First-principles data

At the SCAN level, NiPdSi2 in P21/m (remark: doubtful: it includes the strain energy of another functional's geometry) shows an E_f of -0.53 eV/atom. At the r²SCAN level, In3P2As in P3m1 shows a calculated density of 5.000 g cm⁻³, a mean nearest-neighbour distance of 2.571 Å, a unit cell dimension a of 4.223 Å, a lattice parameter c of 10.35 Å and an average In-site bond length (4 nearest neighbors) of 2.587 Å. According to HSE, monoclinic gold phosphide Au2P3 in C2/m (+1.5% uniaxial strain parallel to [001]) (remark: doubtful: so small a gap may close between the k-points) has a computed band gap of 0.09 eV. At the GGA-PBEsol level, MgCuZn2O4 in Pm shows a calculated density of 4.998 g cm⁻³, a mean nearest-neighbour distance of 1.954 Å, a unit cell dimension a of 5.143 Å, a b-axis length of 3.250 Å, a lattice parameter c of 5.618 Å and a β (conventional cell) of 90.26 °. At the rev-vdW-DF2 level, trigonal ordered WSe0.25Te1.75 in P3m1 (-1% uniaxial strain parallel to [1-100]) (remark: doubtful) shows a hole effective mass (harmonic mean over directions) of 1.455 mₑ. At the GGA-PBE level, tetragonal intermetallic NiW in P4/mmm shows a softest optical mode frequency at q = 0 (negative if unstable) of 171.1 cm⁻¹. At the GGA-PBEsol level, tetragonal intermetallic CoAgAl in I4mm shows an E_f of -0.10 eV/atom. According to MS2, Ga2AlNAs2 in Cm (remark: doubtful: it includes the strain energy of another functional's geometry) has an E_f of -0.40 eV/atom.